Calculated properties

formula & symmetry & system & theory & remark & result \\
\hline
Sc6Al2O & Fm-3m & - & WC & - & energy of formation -1.0 eV/atom \\
Ni₂YLa₂B₂N₃ & I4/mmm & (100) slab, 5.5 Å film & HISS & doubtful & density of states within about 0.2 eV of the Fermi level 0.340 states/eV per atom \\